Calculated properties

VTi₂WO₈ [Cmmm]
functional: HSE06
remark: not the ground state
average DOS within approximately ±0.4 eV of the Fermi level: 0.163 states/eV per atom
near-E_F spin polarization: 85.31 %
largest single-site spin moment (m_max): 1.773 μB

SnNiLa₃ [P6₃/mmc]
functional: BEEF-vdW
average DOS within approximately ±0.4 eV of the Fermi level: 1.171 states/eV per atom